First-principles data

- Ga1 O6 Tb3 (No. 36): DFT (r2SCAN) mass per unit volume 7.95 g/cm^3, energy relative to the most stable decomposition products -6 meV per atom
- Au1 Ti6 Zn1 (No. 225): DFT (r2SCAN) mass per unit volume 6.88 g/cm^3, energy relative to the most stable decomposition products 84 meV per atom, energy of cohesion 4.30 eV per atom, DOS at EF 1.00 per eV per atom
- In1 La2 Rh2 (No. 127): DFT (r2SCAN) mass per unit volume 8.50 g/cm^3, energy relative to the most stable decomposition products 37 meV per atom, energy of cohesion 5.01 eV per atom, DOS at EF 0.56 per eV per atom
- SrCa(CO3)2 (P21/m): DFT (r2SCAN) mass per unit volume 3.42 g/cm^3, energy relative to the most stable decomposition products 4 meV per atom, energy of cohesion 6.06 eV per atom
- F1 S1 Y1 (No. 63): DFT (r2SCAN) mass per unit volume 3.76 g/cm^3, energy relative to the most stable decomposition products 30 meV per atom, energy of cohesion 5.97 eV per atom; vs lab value: F1 S1 Y1 (hexagonal β, P63/mmc): density 3.93 g/cm³ (293 K, directly measured, not X-ray, direct density measurement)
- Ir1 Ti1 (No. 65): DFT (r2SCAN) mass per unit volume 13.43 g/cm^3, energy relative to the most stable decomposition products -62 meV per atom, energy of cohesion 6.86 eV per atom, DOS at EF 0.65 per eV per atom
- Li1 Ni1 O8 Te2 (No. 2): r2SCAN+U mass per unit volume 5.78 g/cm^3
- TiW12Mo11O48 (Cmmm): r2SCAN+U mass per unit volume 8.01 g/cm^3, energy relative to the most stable decomposition products 4 meV per atom
- La4 O12 Ti3 (No. 148): r2SCAN+U mass per unit volume 6.31 g/cm^3, energy relative to the most stable decomposition products 8 meV per atom
- Al5 W1 (No. 182): DFT (r2SCAN) mass per unit volume 5.84 g/cm^3, energy relative to the most stable decomposition products -25 meV per atom, energy of cohesion 4.50 eV per atom, DOS at EF 0.15 per eV per atom; vs lab value: Al5 W1 (δ, hexagonal MoAl5-type): density 5.71 g/cm³ (X-ray)
- O8 Re2 Sr1 (No. 164): DFT (r2SCAN) mass per unit volume 5.07 g/cm^3, energy relative to the most stable decomposition products 26 meV per atom, energy of cohesion 5.77 eV per atom; vs lab value: O8 Re2 Sr1 (phase not stated): density 4.95 g/cm³
- Mg1 Sb2 Sr2 (No. 36): r2SCAN+rVV10 mass per unit volume 4.36 g/cm^3, energy relative to the most stable decomposition products -29 meV per atom, energy of cohesion 3.38 eV per atom
- perovskite GdScO3: DFT (r2SCAN) mass per unit volume 6.65 g/cm^3, energy relative to the most stable decomposition products -6 meV per atom, energy of cohesion 7.10 eV per atom; vs lab value: density 6.638 g/cm³ (perovskite, from unit-cell volume)
- In6 S7 (No. 11): r2SCAN+rVV10 mass per unit volume 5.09 g/cm^3, energy relative to the most stable decomposition products 13 meV per atom, energy of cohesion 3.60 eV per atom
- Ho1 Ni1 Sb2 (No. 129): DFT (r2SCAN) mass per unit volume 8.87 g/cm^3, energy relative to the most stable decomposition products 66 meV per atom, DOS at EF 0.53 per eV per atom
- La6In2O (Fm-3m): DFT (r2SCAN) mass per unit volume 6.62 g/cm^3, energy relative to the most stable decomposition products 93 meV per atom, energy of cohesion 4.44 eV per atom, DOS at EF 0.77 per eV per atom